Simulation summary

Formula	Case	Functional	Remark	C_Q(¹⁷O) [MHz]	Electric field gradient asymmetry parameter
amorphous InGaZnO4 (a-InGaZnO4)	O atom (bonded to 1 In and 2 Ga; 3.12 Å from the defect) at interstitial H (charge -1; as H on metal; nearest metals In at 1.8 Å, Zn at 2.0 Å, Ga at 2.9 Å, Ga at 3.0 Å and Ga at 3.2 Å)	DFT (r2SCAN)	such values missed their lab check; a learned potential made the glass; usually not the lowest form at this charge; includes a lasting rearrangement of the glass	5.88	0.65